According to MS1, PbZrO$_{3}$ (R$\bar{3}$) (uniaxially strained by +0.5% along [0001]) has a theoretical energy band gap of 3.08 eV.

At the LDA level, AsS2 (Pa-3) (remark: doubtful: it includes the strain energy of another functional's geometry) shows a heat of formation of 0.07 eV atom⁻¹.